Task: estimate the binary-encounter-Bethe (BEB) theory on G0W0 levels//ωB97X-D3(BJ) result for gaseous TeO2 (name: tellurium dioxide) (remark: not checked against measurements).
Answer: electron-impact ionisation rate coefficient for Maxwellian electrons at kT = 2 eV 1.4e-16 m³/s, electron-impact ionisation rate coefficient for Maxwellian electrons at kT = 3 eV 1.3e-15 m³/s, electron-impact ionisation rate coefficient for Maxwellian electrons at kT = 5 eV 9.3e-15 m³/s and electron-impact ionisation rate coefficient for Maxwellian electrons at kT = 10 eV 5e-14 m³/s

Q: What does binary-encounter-Bethe (BEB) theory on G0W0 levels//ωB97X-D3(BJ) give for gaseous Rh(Me-amd)(C2H4)2 (name: (N,N'-dimethylacetamidinato)bis(ethylene)rhodium) (remark: not checked against measurements)?
A: The electron-impact ionisation rate coefficient for Maxwellian electrons at kT = 2 eV is 2.1e-15 m³/s, the electron-impact ionisation rate coefficient for Maxwellian electrons at kT = 3 eV is 1.2e-14 m³/s, the electron-impact ionisation rate coefficient for Maxwellian electrons at kT = 5 eV is 6.2e-14 m³/s and the electron-impact ionisation rate coefficient for Maxwellian electrons at kT = 10 eV is 2.8e-13 m³/s.

Task: estimate the binary-encounter-Bethe (BEB) theory on Hartree-Fock orbitals with an ωB97M-V threshold result for gaseous MnH(CO)5 (name: pentacarbonylhydridomanganese) (remark: not checked against measurements; its ionization threshold is unsure).
Answer: electron-impact ionisation rate coefficient for Maxwellian electrons at kT = 2 eV 3.8e-16 m³/s and electron-impact ionisation rate coefficient for Maxwellian electrons at kT = 3 eV 2.6e-15 m³/s

Task: estimate the binary-encounter-Bethe (BEB) theory on G0W0 levels//ωB97X-D3(BJ) result for gaseous V(tBu)Cl3 (name: (tert-butyl)trichlorovanadium) (remark: not checked against measurements).
Answer: electron-impact ionisation rate coefficient for Maxwellian electrons at kT = 2 eV 5.1e-16 m³/s, electron-impact ionisation rate coefficient for Maxwellian electrons at kT = 3 eV 4.6e-15 m³/s, electron-impact ionisation rate coefficient for Maxwellian electrons at kT = 5 eV 3.3e-14 m³/s and electron-impact ionisation rate coefficient for Maxwellian electrons at kT = 10 eV 1.7e-13 m³/s

Task: estimate the binary-encounter-Bethe (BEB) theory on Hartree-Fock orbitals with an ωB97M-V threshold result for gaseous NbHEt4 (name: tetraethylhydridoniobium) (remark: not checked against measurements).
Answer: electron-impact ionisation rate coefficient for Maxwellian electrons at kT = 2 eV 8.3e-16 m³/s, electron-impact ionisation rate coefficient for Maxwellian electrons at kT = 3 eV 6.2e-15 m³/s, electron-impact ionisation rate coefficient for Maxwellian electrons at kT = 5 eV 3.9e-14 m³/s and electron-impact ionisation rate coefficient for Maxwellian electrons at kT = 10 eV 2e-13 m³/s

Q: What does binary-encounter-Bethe (BEB) theory on Hartree-Fock orbitals with an ωB97M-V threshold give for gaseous InCl3(py) (name: trichloro(pyridine)indium) (remark: not checked against measurements)?
A: The electron-impact ionisation rate coefficient for Maxwellian electrons at kT = 2 eV is 5e-16 m³/s and the electron-impact ionisation rate coefficient for Maxwellian electrons at kT = 3 eV is 4.5e-15 m³/s.

Task: estimate the binary-encounter-Bethe (BEB) theory on G0W0 levels//ωB97X-D3(BJ) result for gaseous MnCp(CO)(NH3) (name: ammine(carbonyl)(cyclopentadienyl)manganese) (remark: not checked against measurements; a ground state's spin is unsure).
Answer: electron-impact ionisation rate coefficient for Maxwellian electrons at kT = 2 eV 1.9e-15 m³/s, electron-impact ionisation rate coefficient for Maxwellian electrons at kT = 3 eV 9.3e-15 m³/s, electron-impact ionisation rate coefficient for Maxwellian electrons at kT = 5 eV 4.3e-14 m³/s and electron-impact ionisation rate coefficient for Maxwellian electrons at kT = 10 eV 1.8e-13 m³/s

Task: estimate the binary-encounter-Bethe (BEB) theory on G0W0 levels//ωB97X-D3(BJ) result for gaseous Si(allyl)F3 (name: (allyl)trifluorosilane) (remark: not checked against measurements).
Answer: electron-impact ionisation rate coefficient for Maxwellian electrons at kT = 2 eV 1.4e-16 m³/s, electron-impact ionisation rate coefficient for Maxwellian electrons at kT = 3 eV 1.4e-15 m³/s, electron-impact ionisation rate coefficient for Maxwellian electrons at kT = 5 eV 1.1e-14 m³/s and electron-impact ionisation rate coefficient for Maxwellian electrons at kT = 10 eV 7e-14 m³/s

Q: What does binary-encounter-Bethe (BEB) theory on G0W0 levels//ωB97X-D3(BJ) give for gaseous Ge(SiH3)4 (name: tetrakis(silyl)germane) (remark: not checked against measurements)?
A: The electron-impact ionisation rate coefficient for Maxwellian electrons at kT = 2 eV is 7.9e-16 m³/s, the electron-impact ionisation rate coefficient for Maxwellian electrons at kT = 3 eV is 6.3e-15 m³/s, the electron-impact ionisation rate coefficient for Maxwellian electrons at kT = 5 eV is 4e-14 m³/s and the electron-impact ionisation rate coefficient for Maxwellian electrons at kT = 10 eV is 1.9e-13 m³/s.

Q: What does binary-encounter-Bethe (BEB) theory on G0W0 levels//ωB97X-D3(BJ) give for gaseous PO2Cl (name: chlorodioxophosphorus) (remark: not checked against measurements)?
A: The electron-impact ionisation rate coefficient for Maxwellian electrons at kT = 2 eV is 5.8e-17 m³/s, the electron-impact ionisation rate coefficient for Maxwellian electrons at kT = 3 eV is 7.6e-16 m³/s, the electron-impact ionisation rate coefficient for Maxwellian electrons at kT = 5 eV is 7e-15 m³/s and the electron-impact ionisation rate coefficient for Maxwellian electrons at kT = 10 eV is 4.6e-14 m³/s.

Task: estimate the binary-encounter-Bethe (BEB) theory on G0W0 levels//ωB97X-D3(BJ) result for gaseous Ge(CH2Ph)Cl3 (name: (benzyl)trichlorogermane) (remark: not checked against measurements).
Answer: electron-impact ionisation rate coefficient for Maxwellian electrons at kT = 2 eV 7.3e-16 m³/s, electron-impact ionisation rate coefficient for Maxwellian electrons at kT = 3 eV 6e-15 m³/s, electron-impact ionisation rate coefficient for Maxwellian electrons at kT = 5 eV 4e-14 m³/s and electron-impact ionisation rate coefficient for Maxwellian electrons at kT = 10 eV 2.1e-13 m³/s

Q: What does binary-encounter-Bethe (BEB) theory on G0W0 levels//ωB97X-D3(BJ) give for gaseous AsMe2(NHtBu) (name: (tert-butylamino)dimethylarsine) (remark: not checked against measurements)?
A: The electron-impact ionisation rate coefficient for Maxwellian electrons at kT = 2 eV is 7.8e-16 m³/s, the electron-impact ionisation rate coefficient for Maxwellian electrons at kT = 3 eV is 5.7e-15 m³/s, the electron-impact ionisation rate coefficient for Maxwellian electrons at kT = 5 eV is 3.6e-14 m³/s and the electron-impact ionisation rate coefficient for Maxwellian electrons at kT = 10 eV is 1.8e-13 m³/s.